Calculated properties

A random alloy of W₀.₇₅V₀.₂₅ (space group Im3̄m, no. 229) was studied in r²SCAN, where its formation energy equals -0.07 eV/atom.
Within r²SCAN, a random alloy of Y₀.₆₅In₀.₃₅TaO₄ (space group P2/c, no. 13) is found to have a formation energy of -3.22 eV/atom.
Within r²SCAN+U, monoclinic Ni(VO)₂(PO₄)₂ (space group P2₁/c, no. 14) is found to have a formation energy of -2.37 eV/atom.
Within r²SCAN+rVV10, cubic Ca₃AsCl₃ (space group Pm3̄m, no. 221) is found to have a formation energy of -2.36 eV/atom.